Calculated properties

Calculations on the first intermediate in the cleavage of the Si–O bond of the SiO2 cluster model Si(OH)F2-OSi(OH)3 by HF2⁻ in water (3 further explicit waters, etchant at 1 mol/L, associative path; at this point: adduct) with B3LYP-D4/C-PCM yield a Si-O bond distance (bond to the leaving group) of 1.652 Å.